First-principles data

| crystal | functional | remark | result |
|---|---|---|---|
| SrCN2(11-20)/Sr2Si(100) | r2SCAN+rVV10 with HSE06 band edges | - | Ev(SrCN2) - Ev(Sr2Si) -2.73 eV; Ec(SrCN2) - Ec(Sr2Si) 0.886 eV |
| R-3m BaGeF6(11-20) on P63/mmc SrCuAs(0001) | r2SCAN+rVV10 with HSE06 band edges | - | Ev(BaGeF6) - Ev(SrCuAs) -7.80 eV; Ec(BaGeF6) - Ec(SrCuAs) 0.232 eV |
| P4/nmm TmOI(001) on P21/c TaON(111) | r2SCAN+rVV10 with HSE06 band edges | 4f levels left out | Ev(TmOI) - Ev(TaON) 0.305 eV; Ec(TmOI) - Ec(TaON) 1.24 eV |
| InN(11-20)/LiH(100) | r2SCAN+rVV10 with HSE06 band edges | - | Ev(InN) - Ev(LiH) 0.199 eV; Ec(InN) - Ec(LiH) -3.08 eV |
| R-3m SnSb2Te4(0001) on P42/nmc ZrO2(101) | r2SCAN+rVV10 with HSE06 band edges | - | Ev(SnSb2Te4) - Ev(ZrO2) 3.56 eV; Ec(SnSb2Te4) - Ec(ZrO2) -1.92 eV |
| Fm-3m PbS(111) on R-3m UO2F2(0001) | r2SCAN+rVV10 with HSE06 band edges | - | Ev(PbS) - Ev(UO2F2) 3.54 eV; Ec(PbS) - Ec(UO2F2) -0.330 eV |
| InSb(111)A/PtS2(0001) | r2SCAN+rVV10 with HSE06 band edges | - | Ev(InSb) - Ev(PtS2) 0.914 eV; Ec(InSb) - Ec(PtS2) -0.197 eV |
| Pnnm RuAs2(010) on Cmcm InVO4(011) | r2SCAN+rVV10 with HSE06 band edges | - | Ev(RuAs2) - Ev(InVO4) 2.60 eV; Ec(RuAs2) - Ec(InVO4) -1.05 eV |
| Cs2PtCl6(111)/RbDyO2(0001) | r2SCAN+rVV10 with HSE06 band edges | 4f levels left out | Ev(Cs2PtCl6) - Ev(RbDyO2) -1.81 eV; Ec(Cs2PtCl6) - Ec(RbDyO2) -3.70 eV |
| GeS(100)/AlTaO4(010), fit 2 | r2SCAN+rVV10 with HSE06 band edges | - | Ev(GeS) - Ev(AlTaO4) 2.75 eV; Ec(GeS) - Ec(AlTaO4) -0.544 eV |
| Mg3P2O8(011)/tetragonal BaTiO3(210) | r2SCAN+rVV10 with HSE06 band edges | - | Ev(Mg3P2O8) - Ev(BaTiO3) -2.48 eV; Ec(Mg3P2O8) - Ec(BaTiO3) 1.48 eV |
| Au2O3(100)/ZrSiO4(100) | r2SCAN+rVV10 with HSE06 band edges | - | Ev(Au2O3) - Ev(ZrSiO4) 1.32 eV; Ec(Au2O3) - Ec(ZrSiO4) -2.67 eV |
| GdNbO4(010)/CaO2(001) | r2SCAN+rVV10 with HSE06 band edges | 4f levels left out | Ev(GdNbO4) - Ev(CaO2) -1.77 eV; Ec(GdNbO4) - Ec(CaO2) -1.70 eV |
| rhombohedral Al2O3(0001)/InAs(111)A | r2SCAN+rVV10 with HSE06 band edges | - | Ev(Al2O3) - Ev(InAs) -4.36 eV; Ec(Al2O3) - Ec(InAs) 3.54 eV |
| SrWO4(101)/SrCaSn(101) | r2SCAN+rVV10 with HSE06 band edges | - | Ev(SrWO4) - Ev(SrCaSn) -5.03 eV; Ec(SrWO4) - Ec(SrCaSn) 0.299 eV |
| I-42d ZnGeP2(110) on F-43m GaP(110) | r2SCAN+rVV10 with HSE06 band edges | - | Ev(ZnGeP2) - Ev(GaP) 0.104 eV; Ec(ZnGeP2) - Ec(GaP) -0.241 eV |
| MgF2(110)/Si(110) | r2SCAN+rVV10 with HSE06 band edges | - | Ev(MgF2) - Ev(Si) -6.03 eV; Ec(MgF2) - Ec(Si) 2.49 eV |
| GaP(110)/Bi2OS2(001), fit 2 | r2SCAN+rVV10 with HSE06 band edges | - | Ev(GaP) - Ev(Bi2OS2) 0.308 eV; Ec(GaP) - Ec(Bi2OS2) 1.58 eV |
| Pna21 ZnSiN2(010) on Pbcn BiVO4(010) | r2SCAN+rVV10 with HSE06 band edges | - | Ev(ZnSiN2) - Ev(BiVO4) 0.300 eV; Ec(ZnSiN2) - Ec(BiVO4) 1.63 eV |
| NbO2(100)/AgCoO2(10-12) | r2SCAN+rVV10 with HSE06 band edges | - | Ev(NbO2) - Ev(AgCoO2) 0.550 eV; Ec(NbO2) - Ec(AgCoO2) -0.728 eV |
| hexagonal BN(0001)/BaAu2P4(011) | r2SCAN+rVV10 with HSE06 band edges | - | Ev(BN) - Ev(BaAu2P4) -2.18 eV; Ec(BN) - Ec(BaAu2P4) 2.57 eV |
| NaCl(110)/Sr2B2O5(001) | r2SCAN+rVV10 with HSE06 band edges | - | Ev(NaCl) - Ev(Sr2B2O5) -1.32 eV; Ec(NaCl) - Ec(Sr2B2O5) -0.804 eV |
| tetragonal PbTiO3(100)/GaSb(110) | r2SCAN+rVV10 with HSE06 band edges | - | Ev(PbTiO3) - Ev(GaSb) -1.96 eV; Ec(PbTiO3) - Ec(GaSb) 0.285 eV |
| Bi2TeO5(100)/MoSe2(0001) | r2SCAN+rVV10 with HSE06 band edges | - | Ev(Bi2TeO5) - Ev(MoSe2) -0.730 eV; Ec(Bi2TeO5) - Ec(MoSe2) 0.956 eV |